Computed values

According to HSE06, M'-lutetium tantalate (space group P2/c, monoclinic) (under biaxial strain of +1.5% in the (010) plane, other dimensions fixed) has a threshold energy for strong absorption (10 per micrometer) of 6.131 eV, a reflectance at 589 nm of 12.28 %, an optical constant n at 589 nm of 2.079, an extinction coefficient κ (λ = 589 nm) of 0.000, an optical constant n at 193 nm of 3.012 and an extinction coefficient κ (λ = 193 nm) of 0.437.

At the r²SCAN level, MgZn₅S₄Te₂ (space group R3, rhombohedral) shows a threshold energy for strong absorption (10 per micrometer) of 3.589 eV, a reflectance at 589 nm of 20.54 %, an optical constant n at 589 nm of 2.658, an extinction coefficient κ (λ = 589 nm) of 0.033, an optical constant n at 193 nm of 2.397 and an extinction coefficient κ (λ = 193 nm) of 2.212.

According to rMGGAC, Pb₆S₂SeTe₃ (space group C2/m, monoclinic) (+1.5% biaxial strain parallel to (001)) has a threshold energy for strong absorption (10 per micrometer) of 1.862 eV, a reflectance at 589 nm of 47.46 %, an extinction coefficient κ (λ = 589 nm) of 0.936, an optical constant n at 193 nm of 0.979 and an extinction coefficient κ (λ = 193 nm) of 1.559.

At the r²SCANh level, Au2HgSiS3Se (space group Cm) shows a threshold energy for strong absorption (10 per micrometer) of 2.860 eV, a reflectance at 589 nm of 25.09 %, an optical constant n at 589 nm of 3.006, an extinction coefficient κ (λ = 589 nm) of 0.058, an optical constant n at 193 nm of 2.071 and an extinction coefficient κ (λ = 193 nm) of 1.643.

At the HSE06+D3 level, W3Se3S2Te (space group Cm) shows a threshold energy for strong absorption (10 per micrometer) of 2.406 eV, a reflectance at 589 nm of 34.98 %, an optical constant n at 589 nm of 3.895, an extinction coefficient κ (λ = 589 nm) of 0.041, an optical constant n at 193 nm of 2.547 and an extinction coefficient κ (λ = 193 nm) of 2.291.

According to r²SCAN, carbon diselenide (space group Cmce, orthorhombic) has a threshold energy for strong absorption (10 per micrometer) of 2.530 eV, a reflectance at 589 nm of 25.26 %, an optical constant n at 589 nm of 3.021, an extinction coefficient κ (λ = 589 nm) of 0.001, an optical constant n at 193 nm of 1.347 and an extinction coefficient κ (λ = 193 nm) of 0.514.

At the r²SCANh level, MgAl₂SnO₆ (space group P3̄m1, trigonal) (at 4.5 GPa) shows a threshold energy for strong absorption (10 per micrometer) of 6.343 eV, a reflectance at 589 nm of 7.948 %, an optical constant n at 589 nm of 1.783, an extinction coefficient κ (λ = 589 nm) of 0.048, an optical constant n at 193 nm of 1.957 and an extinction coefficient κ (λ = 193 nm) of 0.164.

At the rev-vdW-DF2 level, HgMoF₆ (space group P6₃/mmc, hexagonal) shows a threshold energy for strong absorption (10 per micrometer) of 0.735 eV, a reflectance at 589 nm of 4.219 %, an optical constant n at 589 nm of 1.517, an extinction coefficient κ (λ = 589 nm) of 0.000, an optical constant n at 193 nm of 1.308 and an extinction coefficient κ (λ = 193 nm) of 0.865.